magnesium telluromolybdate (MgMoTeO6) (space group P21212, orthorhombic) / r²SCAN, of the electrons alone, at long wavelengths / Δn: 0.312 / refractive index: 2.056
cesium gold selenide CsAuSe2 (space group P4/mbm, tetragonal) / r²SCAN, of the electrons alone, at long wavelengths / Δn: 1.172 / refractive index: 2.582